Computed values

When C4 Hf1 Si1 Zr2 (P3m1) is calculated with DFT (PBEsol), the volume is 14.5 Å³ per atom.

When Ge11 Sn1 (C222) is calculated with r2SCAN meta-GGA, the volume is 23.8 Å³ per atom.

We ran r2SCAN meta-GGA on Ag1 Al4 Pt2 Ru1 (Pmmm) and found that its volume is 14.4 Å³ per atom.

When Cu4 Pt3 (R3m) is calculated with r2SCAN meta-GGA, the volume is 13.4 Å³ per atom.